AlN, Ca_{Al}-Hf_{Al}, charge -1, spin 1/2, about C1 symmetry, nucleus: Al with 4 N at 1.84 to 1.93 Å, 3.07 Å from the atom with the most spin | DD-PBE0 on HSE06 geometries | ²⁷Al quadrupolar coupling constant: -3.86 MHz | local spin population from Voronoi analysis: 0.117 electrons
alpha-Al₂O₃, La_{Al}-Zr_{Al}, charge 0, spin 1/2, about C3 symmetry, nucleus: Al with 6 O at 1.83 to 2.00 Å, 2.89 Å from the atom with the most spin, mean of 3 alike | HSE06 | ²⁷Al quadrupolar coupling constant: 4.03 MHz | η_EFG: 0.58 | local spin population from Voronoi analysis: 0.002 electrons | integrated d spin density inside the atomic PAW sphere: 0.001 electrons